Calculated properties

1. hexagonal Si3N4 (P63/m, no. 176), β-Si3N4 prototype, balanced biaxial tensile strain in (11-20), Poisson relaxation allowed along the normal: r²SCAN ΔV/V_0 at 0.8% biaxial strain 1.0 %, ΔV/V_0 at 2% biaxial strain 2.6 %, ΔV/V_0 at 4% biaxial strain 5.2 %, ΔV/V_0 at 6% biaxial strain 7.7 %, ΔV/V_0 at 8% biaxial strain 10.2 %, ΔV/V_0 at 10% biaxial strain 12.6 %
2. orthorhombic TiSi2 (Fddd, no. 70), C54 structure, axes b < a < c, in compression along [001], other stresses relaxed: r²SCAN change in volume when compressed to 12% strain -6.1 %, change in volume when compressed to 14% strain -6.3 %
3. hexagonal GaN (P63mc, no. 186), wurtzite, uniaxial strain perpendicular to the (0001) plane, in-plane lattice parameters fixed: r²SCAN volume change at 15% tensile strain 15.0 %
4. TiN (Fm-3m), under a constant hydrostatic pressure of 4 GPa, in tension along [100], other stresses relaxed, stress and strain counted from the hydrostatic state: r²SCAN (remark: past the first instability in r2SCAN) volume change at 10% tensile strain 6.9 %, volume change at 12.5% tensile strain 8.5 %, volume change at 15% tensile strain 10.2 %, volume change at 17.5% tensile strain 11.9 %, volume change at 20% tensile strain 13.6 %